First-principles data

Calculations on a surface Si atom (bonded to 4 Si; 1.5 Å below the surface's top heavy atom; one of 8 alike) of pristine p(2×2)-reconstructed Si(100) with buckled dimers with HSE06 ΔSCF on r2SCAN+rVV10 geometries yield a Si 2p3/2 binding energy (referenced to the vacuum level, calibrated to one measured line) of 104.33 eV and a binding energy offset of the silicon 2p3/2 photoemission peak from the substrate's own peak of 0.04 eV. Calculations on a Si atom (in C6H14NSi; bonded to N and 2 C, and to O of the surface) of the adsorbed product of the step O-H* + SiMe3(NC4H8) → O-SiMe2(NC4H8)* + CH4 on amorphous SiO2 with 4.1 OH per nm² (coverage 0.69 per nm²) with PBEsol ΔSCF on r2SCAN+rVV10 geometries (remark: its lab check passed, but had no case like this; one small patch, and a learned potential made the glass; the surface is metastable, as it has a lower form; the product may have lower forms) yield a Si 2p3/2 core ionization energy (relative to the vacuum level of the surface with no adsorbate, calibrated using one experimental peak) of 106.93 eV and a binding energy offset of the silicon 2p3/2 photoemission peak from the substrate's own peak of -1.65 eV. Calculations on a Si atom (in H7NSi3; bonded to 2 H and N, and to Co of the surface; one of 2 alike) of reacted trisilylamine (split into H7NSi3 (on Co and Si), H (on Co) and H (on Co and Si)) on bare CoSi2(111), ending in a Si-Co-Si trilayer (coverage 0.91 per nm²) with r2SCAN ΔSCF on r2SCAN+rVV10 geometries (remark: its lab check passed, but had no case like this; other products may be lower) yield a binding energy of the Si 2p3/2 photoemission line (zero at the Fermi level, calibrated using one measured line) of 100.34 eV, a binding energy offset of the silicon 2p3/2 photoemission peak from the substrate's own peak of 0.95 eV, an initial-state term of ΔEB(Si 2p3/2) relative to the substrate line of 0.19 eV and a ΔBE_final(Si 2p3/2) vs. substrate peak of 0.76 eV. Calculations on a surface Si atom (bonded to 4 Ni, and to S of the adsorbate; level with the adsorbate-free surface's top heavy atom) beside reacted EtSH (split into C2H5S (on Si) and H (on Si)) on bare NiSi(010), in the setting Pnma, whose b is the shortest axis (coverage 0.89 per nm²) with PBEsol ΔSCF on r2SCAN+rVV10 geometries (remark: its lab check passed, but had no case like this; the thin slab distorts; the surface is metastable, as it has a lower form; other products may be lower) yield a binding energy of the Si 2p3/2 photoemission line (zero at the Fermi level, calibrated using one measured line) of 99.65 eV and a binding energy offset of the silicon 2p3/2 photoemission peak from the substrate's own peak of -0.11 eV. With HSE06 ΔSCF on r2SCAN+rVV10 geometries, we obtain for a Si atom (in C2H9N2Si; bonded to H and 2 N, and to N of the surface) of the adsorbed product of the step N-SiH(NMe2)2* + NH3 → N-SiH(NH2)(NMe2)* + HNMe2 (earlier: SiH(NMe2)3 binds at N-H and loses NMe2 as HNMe2) on β-Si3N4(0001) termination carrying 6.0 NH2 + 6.0 NH per nm² (areal coverage of 0.67 per square nanometer) (remark: its lab check passed, but had no case like this; the product may have lower forms) a Si 2p3/2 core ionization energy (relative to the vacuum level of the surface with no adsorbate, calibrated using one experimental peak) of 105.12 eV and a binding energy offset of the silicon 2p3/2 photoemission peak from the substrate's own peak of 0.44 eV. Calculations on a Si atom (in H7NSi3; bonded to 2 H and N, and to Ti of the surface) of reacted trisilylamine (split into H8NSi3 (on Si and Ti) and H (on Si and Ti)) on bare, unpassivated (001) surface of the C54 polymorph of TiSi2 (areal coverage of 0.64 per square nanometer) with PBEsol ΔSCF on r2SCAN+rVV10 geometries (remark: its lab check passed, but had no case like this; the thin slab distorts; the surface is metastable, as it has a lower form; other products may be lower) yield a binding energy of the Si 2p3/2 photoemission line (zero at the Fermi level, calibrated using one measured line) of 99.95 eV and a binding energy offset of the silicon 2p3/2 photoemission peak from the substrate's own peak of 0.79 eV. With RPBE ΔSCF on r2SCAN+rVV10 geometries, we obtain for a Si atom (bonded to H and 3 Cl, and to Ir of the surface) of intact adsorbed SiHCl3 on bare Ir(111) surface (areal coverage of 0.98 per square nanometer) (remark: its lab check passed, but had no case like this; partly dissociated, with a bond stretched by over 18%; at best metastable, as a reacted form is lower) a binding energy of the Si 2p3/2 photoemission line (zero at the Fermi level, calibrated using one measured line) of 100.92 eV. With RPBE ΔSCF on r2SCAN+rVV10 geometries, we obtain for a Si atom (in BrSi; bonded to Br, and to 3 Ru of the surface) of reacted SiBr4 (split into BrSi (on Ru) and 3 × Br (on Ru)) on bare Ru(0001) (coverage 0.99 per nm²) (remark: its lab check passed, but had no case like this; other products may be lower) a binding energy of the Si 2p3/2 photoemission line (zero at the Fermi level, calibrated using one measured line) of 99.30 eV.